DFT results

When SnTiHfS6 (No. 146) is calculated with LDA, the computed energy gap between occupied and unoccupied states is 0.154 eV.
When neutral Al(i) in Al6GaP2As5 (No. 44) (28-atom supercell) is calculated with PBEsol, the computed energy gap between occupied and unoccupied states is 0.000 eV.
We ran PBEsol on neutral I(i) in FeRbO6I (No. 149) (27-atom supercell) and found that its computed energy gap between occupied and unoccupied states is 0.000 eV.
We ran HSE06 on neutral V(P) (site 3 of 3) in ordered InP0.75Sb0.25 (No. 160) (32-atom supercell) and found that its computed energy gap between occupied and unoccupied states is 0.000 eV.